Simulation summary

PBEsol on rescaled r²SCAN geometries predicts that C trapped at a vacancy of Si in Ni3Si [Pm-3m] (C next to 4 Ni) (remark: not checked against measurements) has a binding energy of interstitial carbon to the vacancy excluding ZPE (positive for attraction) of 0.82 eV and a trapping energy of interstitial carbon at the vacancy (positive if trapping is favourable, including r2SCAN zero-point energy) of 0.87 eV.